{"formula": "amorphous SiO2 with 4.1 OH per nm²", "case": "reaction O-H* + Ru(EtCp)(NC4H4) → O-Ru(NC4H4)* + EtCpH (Ru(EtCp)(NC4H4) = (ethylcyclopentadienyl)(pyrrolyl)ruthenium), 1.45 nm² cell, gas at 10 Pa", "xc": "transition-state theory on optB88-vdW//r²SCAN+rVV10", "remark": "r2SCAN+rVV10 missed its lab check on sticking probabilities; a lower path may exist; an upper limit; one patch of a glass that a learned potential made; the adsorbed and transition states count from slightly different forms of the surface; the product can fall back, so it assumes a further step that takes 1 s; the reference surface relaxed to a lower form; the slab has a lower form; with estimated vibrations", "log10 of the site-normalised net rate (s⁻¹) at 150 °C, parallel reactions not considered": -17.0, "log10 of the site-normalised net rate (s⁻¹) at 250 °C, parallel reactions not considered": -12.9, "log10 of the site-normalised net rate (s⁻¹) at 350 °C, parallel reactions not considered": -9.3, "log10 of the site-normalised net rate (s⁻¹) at 450 °C, parallel reactions not considered": -7.7}
{"formula": "neutral Mn atom interacting with a neutral Ge atom in vacuum", "case": "lowest electronic state found, relative to the separate atoms", "xc": "scalar-relativistic LDA", "remark": "not checked against measurements", "interatomic potential energy U(r) at r = 1.2 Å [eV]": 36.48, "interatomic potential energy U(r) at r = 1.3 Å [eV]": 22.10, "interatomic potential energy U(r) at r = 1.4 Å [eV]": 12.76, "interatomic potential energy U(r) at r = 1.5 Å [eV]": 6.786, "interatomic potential energy U(r) at r = 1.6 Å [eV]": 2.877, "interatomic potential energy U(r) at r = 1.8 Å [eV]": -1.215}
{"formula": "aqueous conversion of [HfCl4(H2O)2] (octahedral, singlet) to [HfCl4(H2O)4] (dodecahedral, singlet)", "case": "balanced by liquid water", "xc": "PBE0-D3(BJ)/SMD//B3LYP-D4 with no outer waters", "remark": "not checked against measurements", "standard Gibbs energy difference (products − reactants) at 25 °C [kJ mol⁻¹]": 44.5}
{"formula": "amorphous TiO2 network", "case": "reaction Ti-O + H2O → Ti-OH + H-O of one molecule with one Ti-O bond, at one 1.92 Å bond picked for a low transition state, with the attacked Ti bonded to 5 O, and the leaving O to 3 Ti at angles of 105° and 114° to the bond", "xc": "PBE0-D3(BJ) on r²SCAN+rVV10 geometries", "remark": "barely checked against measurements; a learned potential made the glass; other bonds change too; probably about 0.2 eV too low, to judge by coupled cluster on molecules; the search is unsure in glasses with a metal; the attacked bond doesn't fully break", "transition-state energy relative to the gas-phase molecule and pristine glass [eV]": -0.33, "ΔE‡ relative to the molecule's lowest minimum beside the bond [eV]": 0.51}
{"formula": "rutile TiO2 with 1 Zr for Ti in 8 formula units", "case": "(110) film at +2% biaxial strain, space group Cm, the ideal rutile cell's axes a ≤ b, single domain at 0 K and fixed strain", "xc": "LDA", "remark": "the same calculation in r2SCAN+rVV10 missed its lab check; functionals disagree on how polar it is; for one orientation of the dopants; the cell is polar, so this may be a frozen ferroelectric's response; its symmetry isn't settled; undoped rutile TiO2 comes out much too soft", "smallest eigenvalue of the static dielectric tensor": 89.4, "median eigenvalue of the static permittivity tensor ε_s": 252, "largest eigenvalue of the static dielectric tensor": 2870}
{"formula": "underdense amorphous InGaZnO4 of density 5.53 g/cm³", "case": "In atom (bonded to 5 O at 2.03 to 2.50 Å), defect-free, quenched sample 6", "xc": "r2SCAN", "remark": "such values missed their lab check, which had only other elements; a learned potential made the glass", "¹¹⁵In quadrupole coupling C_Q (eQV_zz/h) [MHz]": 308, "η (EFG)": 0.41}
{"formula": "Mg_Al substitution at the (101)[010] STGB in θ-CuAl2", "case": "4.34 solute atoms per nm²", "xc": "PBEsol + Landauer transport", "remark": "the same calculation in r2SCAN missed its lab check on pure metals' clean boundaries; a lower structure of the clean boundary exists; may not be converged", "solute-induced increase in specific grain boundary resistance [fΩ m²]": 0.133, "areal resistance [fΩ m²]": 0.770, "mean probability of electron backscattering at the interface [%]": 43.8, "specific Landauer conductance (per unit area) [×10¹⁵ S/m²]": 0.5686}
{"formula": "diamond cubic Si", "sg": "Fd-3m", "case": "As on Si's site next to Sn on Si's site, charge +1, atom: As with 3 Si at 2.40 Å and 1 Sn at 2.61 Å, part of the defect", "xc": "HSE06 ΔSCF on r²SCAN geometries", "remark": "such values missed their lab check; one k-point can split like atoms by about 0.3 eV", "As 3d XPS chemical shift vs. As on the Si site (q = +1) [eV]": -0.19}
{"formula": "amorphous 4:2:3 indium-gallium-zinc oxide", "case": "O atom (bonded to 2 In and 2 Zn at 2.00 to 2.19 Å), defect-free, quenched sample 5", "xc": "HSE06 on r²SCAN geometries", "remark": "such values missed their lab check; a learned potential made the glass", "nuclear quadrupole coupling constant C_Q of ¹⁷O [MHz]": 2.63}
{"formula": "SiCl2SiCl3* → SiCl3* + SiCl2* on Ni/Si-terminated NiSi(111)", "xc": "harmonic transition-state theory on r²SCAN+rVV10//rev-vdW-DF2", "remark": "the same calculation in rev-vdW-DF2 missed its lab check on barriers; an earlier saddle may be higher", "base-10 logarithm of the forward reaction rate constant in s⁻¹ at 200 °C": 8.3, "base-10 logarithm of the forward reaction rate constant in s⁻¹ at 300 °C": 9.0, "base-10 logarithm of the forward reaction rate constant in s⁻¹ at 400 °C": 9.5, "log₁₀(k_−1/s⁻¹), reverse step, per site with θ = 1 for each reacting adsorbate, T = 300 °C": 1.1}
{"formula": "Al(CH3)2I on the (321) surface of molybdenum", "xc": "detailed balance with unit sticking on rev-vdW-DF2", "remark": "this method missed its lab check on binding energies; some starts fell apart, so it may be short-lived", "log₁₀ of the desorption rate coefficient in s⁻¹ at 200 °C": -14.2, "log₁₀ of the desorption rate coefficient in s⁻¹ at 300 °C": -8.5, "log₁₀ of the desorption rate coefficient in s⁻¹ at 400 °C": -4.5}
{"formula": "amorphous HfO2 surface with an OH density of 6.7 nm⁻²", "case": "reaction MoO2Cl2 → MoO2Cl* + Cl* at a full inhibitor layer of butanethiol (bound by BuSH + OH* → C4H9S* + H2O; 3.3 per nm²), 1.19 nm² cell", "xc": "optB88-vdW//r²SCAN+rVV10", "remark": "not checked against measurements; from a constrained structure, not a true saddle; one patch of a glass that a learned potential made", "transition-state level, with the zero of energy at the separated reactants [eV]": -0.67, "energy barrier with respect to the adsorbed state [eV]": 0.57, "change in transition-state energy on inhibition, inhibited minus uninhibited, most favourable site on each surface [eV]": 0.85}